DFT results

Task: estimate the ωB97M-V//ωB97X-D3(BJ) result for the gas-phase dissociative ionization e⁻ + MoO2Cl(NH2) → MoO2(NH2)⁺ + Cl + 2 e⁻ (remark: not checked against measurements).
Answer: E_th (thermochemical, 0 K) 12.81 eV